Simulation summary

Formula & Symmetry & Method & Remark & Result \\
\hline
LiCuNiMn3O8 & P213 & r2SCAN+U & - & maximum magnetic moment on an individual atom 2.76 μ_B; magnetic polarization J 0.59 T; magnetic energy difference ΔE = E$_{other}$ − E$_{FM}$ (lowest-energy other order) -19 meV per magnetic atom \\
Ca$_{5}$V$_{3}$O$_{13}$ & #2 & r2SCAN+U & - & maximum magnetic moment on an individual atom 0.87 μ_B; magnetic polarization J 0.00 T; magnetic energy difference ΔE = E$_{other}$ − E$_{FM}$ (lowest-energy other order) -5.7 meV per magnetic atom \\
MnRh$_{2}$Al$_{4}$ & #166 & r2SCAN & - & maximum magnetic moment on an individual atom 3.47 μ_B; magnetic polarization J 0.00 T; spin polarization ratio at the Fermi energy (absolute value) 0.00 %; magnetic energy difference ΔE = E$_{other}$ − E$_{FM}$ (lowest-energy other order) -12 meV per magnetic atom \\
ScCo4B4 & P42/nmc & r2SCAN & - & maximum magnetic moment on an individual atom 0.59 μ_B; magnetic polarization J 0.00 T; spin polarization ratio at the Fermi energy (absolute value) 0.00 %; magnetic energy difference ΔE = E$_{other}$ − E$_{FM}$ (lowest-energy other order) -9 meV per magnetic atom \\
PaPtSn & #216 & r2SCAN & the magnetic order is undecided & maximum magnetic moment on an individual atom 0.78 μ_B; magnetic polarization J 0.16 T; spin polarization ratio at the Fermi energy (absolute value) 94 %; magnetic energy difference ΔE = E$_{other}$ − E$_{FM}$ (lowest-energy other order) 0.0 meV per magnetic atom \\
Ti2CuSb3 & P-4m2 & r2SCAN & the magnetic order is undecided & maximum magnetic moment on an individual atom 0.17 μ_B; magnetic polarization J 0.04 T; spin polarization ratio at the Fermi energy (absolute value) 15 %; magnetic energy difference ΔE = E$_{other}$ − E$_{FM}$ (lowest-energy other order) 0.0 meV per magnetic atom \\
Sr$_{2}$CrWO$_{6}$ & #139 & r2SCAN+U & - & maximum magnetic moment on an individual atom 2.32 μ_B; magnetic polarization J 0.00 T; magnetic energy difference ΔE = E$_{other}$ − E$_{FM}$ (lowest-energy other order) -94 meV per magnetic atom \\
Sc$_{2}$VO$_{5}$ & #11 & r2SCAN+U & the magnetic order is undecided & maximum magnetic moment on an individual atom 0.77 μ_B; magnetic polarization J 0.12 T; magnetic energy difference ΔE = E$_{other}$ − E$_{FM}$ (lowest-energy other order) 0.0 meV per magnetic atom \\
MnNi$_{2}$In$_{2}$ & #164 & r2SCAN & - & maximum magnetic moment on an individual atom 3.92 μ_B; magnetic polarization J 0.00 T; spin polarization ratio at the Fermi energy (absolute value) 0.00 %; magnetic energy difference ΔE = E$_{other}$ − E$_{FM}$ (lowest-energy other order) -10 meV per magnetic atom \\
MnZn$_{15}$Ge$_{16}$As$_{24}$P$_{8}$ & #1 & r2SCAN & - & maximum magnetic moment on an individual atom 4.02 μ_B; magnetic polarization J 0.00 T; magnetic energy difference ΔE = E$_{other}$ − E$_{FM}$ (lowest-energy other order) -3 meV per magnetic atom \\
Ti9SbS16 & P-3m1 & r2SCAN & the magnetic order is undecided & maximum magnetic moment on an individual atom 0.09 μ_B; magnetic polarization J 0.02 T; spin polarization ratio at the Fermi energy (absolute value) 10 %; magnetic energy difference ΔE = E$_{other}$ − E$_{FM}$ (lowest-energy other order) 0.0 meV per magnetic atom \\
Sr$_{2}$ScRhO$_{6}$ & #14 & r2SCAN & - & maximum magnetic moment on an individual atom 0.91 μ_B; magnetic polarization J 0.19 T; spin polarization ratio at the Fermi energy (absolute value) 100 %; magnetic energy difference ΔE = E$_{other}$ − E$_{FM}$ (lowest-energy other order) 31 meV per magnetic atom \\